In experiments on NbB2 (P6/mmm), the cohesive energy is 6.943 eV per atom (derived from the formation enthalpy).
Task: estimate the RPA result for AlB2-type NbB2 (space group P6/mmm) (on the r2SCAN structure).
Answer: crystal cohesive energy 6.79 eV/atom

Q: What does r2SCAN give for Li3N (space group P6/mmm)?
A: The crystal cohesive energy is 2.82 eV/atom.

When GeSe (Pnma) is measured, the cohesive energy is 642 kJ/mol (heats of formation).
Q: What does r²SCAN+rVV10 give for α-GeSe (space group Pnma)?
A: The crystal cohesive energy is 3.59 eV/atom.

In the lab, ClK (Fm-3m) shows a cohesive energy of 155 kcal/mol, or 3.36 eV per atom.
Q: What does r²SCAN+rVV10 give for rocksalt ClK?
A: The crystal cohesive energy is 3.41 eV/atom.